Formula	System	Method	Remark	Result
bare W(110) surface	reaction [C4H9S]* + HfI4 → I* + [C4H9S]HfI3 at a full inhibitor layer of butanethiol (bound by BuSH → C4H9S* + ½ H2; 6.1 per nm²), less one molecule per cell,, lateral cell area: 1.48 nm²	optB88-vdW//r2SCAN+rVV10	not checked against measurements; the reference layer relaxed to a lower form; the top may be a constrained point on the way into the layer	TS energy relative to separated reactants 1.78 eV
a-Al$_{2}$O$_{3}$ with an OH site density of 7.2 sites/nm²	reaction O-H* + RuO4 → O-RuO3(OH)*, lateral cell area: 1.11 nm²	HSE06-D3(BJ)//r2SCAN+rVV10	r2SCAN+rVV10 missed its lab check on barriers; its electronic state is in doubt; one patch of a glass that a learned potential made; the slab has a lower form	TS energy relative to separated reactants 0.92 eV
(101) face of α-cristobalite (SiO$_{2}$) bearing 4.9 single silanol groups per square nanometer	reaction Ru(tmm)(CO)3 → Ru(tmm)(CO)2* + CO (Ru(tmm)(CO)3 = tricarbonyl(trimethylenemethane)ruthenium) at a full inhibitor layer of (dimethylamino)trimethylsilane (bound by SiMe3(NMe2) + H* → SiC3H9* + C2H7N; 2.5 per nm²), less one molecule per cell,, lateral cell area 1.63 nm², under 10 Pa of gas	transition-state theory on r2SCAN+rVV10	not checked against measurements; with estimated vibrations	log10 of the pre-exponential factor for the reaction from the adsorbed state in s⁻¹ at 250 °C 13.7; log10 of the forward rate constant from the adsorbed state (s⁻¹) at 250 °C -4.5
Si(100)-(2×1), with one H on each dimer atom, carrying the product of Si-H* + MoO2Cl2 → Si-MoO2Cl* + HCl (with one of its O inserted into a bond of the surface)	reaction MoOCl(μ-O)* + H2 → MoHCl(OH)(μ-O)*, 1.18 nm² cell, gas at 10 Pa	transition-state theory on rev-vdW-DF2//r2SCAN+rVV10	not checked against measurements; a barrierless path may exist; a spin crossing wasn't calculated; a structure isn't fully relaxed; its electronic state is in doubt; the path runs on past a lower product; the path was followed in a higher electronic state; the precursor's own reaction is doubtful; the product can fall back, so it assumes a further step that takes 1 s	log10 of the net turnover frequency in s⁻¹ at 150 °C, neglecting competing reactions -12.1; log10 of the net turnover frequency in s⁻¹ at 250 °C, neglecting competing reactions -11.6; log10 of the net turnover frequency in s⁻¹ at 350 °C, neglecting competing reactions -11.3; log10 of the net turnover frequency in s⁻¹ at 450 °C, neglecting competing reactions -11.0
amorphous HfO2 with 6.7 OH per nm²	reaction O-H* + Y(MeCp)3 → O-Y(MeCp)2* + MeCpH (Y(MeCp)3 = tris(methylcyclopentadienyl)yttrium), 1.19 nm² cell, gas at 10 Pa	transition-state theory on rev-vdW-DF2//r2SCAN+rVV10	this method missed its lab check on sticking probabilities; a lower path may exist; crowded by its periodic images; one patch of a glass that a learned potential made	Arrhenius activation energy of the reaction from the adsorbed state at 250 °C 0.36 eV; log10 of the forward rate constant from the adsorbed state (s⁻¹) at 250 °C 9.1
bare Ru(0001) surface	tetrakis(dimethylamido)hafnium adsorbed on a full inhibitor layer of phenol (bound by phenol → C6H5O* + ½ H2; 2.5 per nm²), less one molecule per cell,, lateral cell area: 1.57 nm²	transition-state theory on r2SCAN+rVV10	not checked against measurements; with estimated vibrations	activation energy for molecular desorption from the Arrhenius equation at 250 °C 1.03 eV; log10(ν$_{des}$ / s⁻¹) for desorption of the intact molecule at 250 °C 19.1; common logarithm of k$_{des}$ in s⁻¹ for the molecularly adsorbed species leaving intact at 150 °C 6.9; common logarithm of k$_{des}$ in s⁻¹ for the molecularly adsorbed species leaving intact at 250 °C 9.2; common logarithm of k$_{des}$ in s⁻¹ for the molecularly adsorbed species leaving intact at 350 °C 10.8
amorphous Ta$_{2}$O$_{5}$ with 4.7 OH per nm², functionalized through O-H* + Ru(dmpd)2 → O-Ru(dmpd)* + Hdmpd, dmpd = dimethylpentadienyl	reaction Ru(dmpd)* + H2 → RuH* + Hdmpd, lateral cell area: 1.27 nm²	r2SCAN+rVV10	one patch of a glass that a learned potential made; the precursor's own reaction is doubtful; the reference surface relaxed to a lower form; the saddle covers only part of the step; the slab has a lower form	transition-state Bader charge of the reacting Ru atom 0.98 e
w-CoO(0001) with a bridging OH density of 5.7 × 10¹⁴ cm⁻² (Co native oxide model)	reaction O-[C6H11]* + HfCl4 → O-HfCl3* + [C6H11]Cl at a full inhibitor layer of 3-hexyne (bound by hexyne + H* → C6H11*; 2.8 per nm²), lateral cell area 1.40 nm², under 10 Pa of gas	transition-state theory on optB88-vdW//r2SCAN+rVV10	not checked against measurements; from a constrained structure, not a true saddle; this method nearly closes the oxide's gap; with estimated vibrations	log10 of the forward rate constant from the adsorbed state (s⁻¹) at 250 °C -16.3
clean (100) surface of TiN	reaction MoO2Cl2 → MoO2Cl* + Cl* at a full inhibitor layer of iodoethane (bound by EtI → C2H5* + I*; 1.7 per nm²), less one molecule per cell,, lateral cell area: 1.78 nm²	optB88-vdW//r2SCAN+rVV10	not checked against measurements; its electronic state is in doubt	reaction energy before product desorption, relative to the separated reactants -3.13 eV
bare Cu(111) surface	reaction Ru(EtCp)2 → C14H17Ru* + H* (by C-H scission; Ru(EtCp)2 = bis(ethylcyclopentadienyl)ruthenium) at a full inhibitor layer of (dimethylamino)dimethyl(octyl)silane (bound by SiMe2(nOct)(NMe2) → SiC12H28N* + ½ H2; 1.3 per nm²), less one molecule per cell,, lateral cell area: 1.48 nm²	rev-vdW-DF2//r2SCAN+rVV10	not checked against measurements	TS energy relative to separated reactants 0.44 eV; E$_{TS}$ − E$_{IS}$, with the adsorbed state as initial state (IS) 1.64 eV; ΔE$_{TS}$, inhibited minus uninhibited surface, each at its best site 0.10 eV; reaction energy before product desorption, relative to the separated reactants -0.61 eV
β-Si$_{3}$N$_{4}$(0001) (surface groups per nm²: 6.0 Si-H, 6.0 NH)	tricarbonyl(trimethylenemethane)ruthenium adsorbed, lateral cell area 1.50 nm², under 10 Pa of gas	transition-state theory on rev-vdW-DF2//r2SCAN+rVV10	not checked against measurements	log10 of the equilibrium fractional coverage by the intact molecule at 250 °C, ignoring reactions -9.4
a-InGaZnO$_{4}$ with an OH site density of 6.9 sites/nm²	tetrakis(tert-butoxo)hafnium adsorbed, lateral cell area: 2.33 nm²	transition-state theory on rev-vdW-DF2//r2SCAN+rVV10	not checked against measurements; includes a rearrangement of the surface; one patch of a glass that a learned potential made; the adsorbed molecule has a nearly broken bond; the slab has a lower form	activation energy for molecular desorption from the Arrhenius equation at 250 °C 2.18 eV; common logarithm of k$_{des}$ in s⁻¹ for the molecularly adsorbed species leaving intact at 150 °C -3.4; common logarithm of k$_{des}$ in s⁻¹ for the molecularly adsorbed species leaving intact at 250 °C 1.6; common logarithm of k$_{des}$ in s⁻¹ for the molecularly adsorbed species leaving intact at 350 °C 5.0; common logarithm of k$_{des}$ in s⁻¹ for the molecularly adsorbed species leaving intact at 450 °C 7.4
Si$_{0.5}$Ge$_{0.5}$(100)-(2×1) with the dangling bond of each dimer atom saturated by one H	reaction Si-H* + GeCl4 → Si-GeCl3* + HCl, lateral cell area 1.22 nm², under 10 Pa of gas	transition-state theory on optB88-vdW//r2SCAN+rVV10	r2SCAN+rVV10 missed its lab check on sticking probabilities; one random arrangement of the alloy; other bonds change too; with estimated vibrations	log10 of the forward rate constant from the adsorbed state (s⁻¹) at 250 °C -1.4
bare Mo(110) surface	MoF6 adsorbed on a full inhibitor layer of bis(dimethylamino)dimethylsilane (bound by SiMe2(NMe2)2 → SiC6H17N2* + ½ H2; 2.0 per nm²), lateral cell area: 1.54 nm²	transition-state theory on r2SCAN+rVV10	not checked against measurements; the adsorbed precursor is ionized, so this holds only at about one per cell; with estimated vibrations	activation energy for molecular desorption from the Arrhenius equation at 400 °C 2.50 eV; log10(ν$_{des}$ / s⁻¹) for desorption of the intact molecule at 400 °C 15.3; common logarithm of k$_{des}$ in s⁻¹ for the molecularly adsorbed species leaving intact at 250 °C -8.8; common logarithm of k$_{des}$ in s⁻¹ for the molecularly adsorbed species leaving intact at 400 °C -3.4; common logarithm of k$_{des}$ in s⁻¹ for the molecularly adsorbed species leaving intact at 550 °C 0.0
OH-terminated a-MoO$_{3}$ (4.1 OH/nm²) as a model for molybdenum native oxide	reaction MoCp2H2 → MoH(C5H5)2* + H* (MoCp2H2 = bis(cyclopentadienyl)dihydridomolybdenum), lateral cell area 1.46 nm², under 10 Pa of gas	transition-state theory on optB88-vdW//r2SCAN+rVV10	r2SCAN+rVV10 missed its lab check on sticking probabilities; one patch of a glass that a learned potential made; the path was followed in a higher electronic state	log10 of the forward rate constant from the adsorbed state (s⁻¹) at 250 °C 3.6; decadic logarithm of the reverse reaction rate constant, k in s⁻¹, at 250 °C 12.7; log10(r$_{fwd}$ / s⁻¹) per site at 250 °C, reverse reaction neglected 3.5
amorphous-like RuO$_{2}$ layer on Ru(0001) with 3.8 surface OH per nm² (modelling Ru's native oxide)	inhibitor layer of pyridine (bound by pyridine → pyridine*), lateral cell area: 1.57 nm²	rev-vdW-DF2//r2SCAN+rVV10	r2SCAN+rVV10 missed its lab check on layers' densities and losses; its electronic state is in doubt; one more molecule would fit; one patch of a glass that a learned potential made	saturation coverage, until sites run out or further molecules gain over 0.5 eV less than the first 1.9 molecules per nm²